Calculated properties

monoclinic CsAsSe3 (space group P21) | G0W0@r2SCAN (with r2SCAN's spin-orbit coupling added) | computed minimum direct band gap (G0W0+SOC): 2.43 eV | smallest vertical gap minus band gap by single-shot GW including spin-orbit effects: 0.01 eV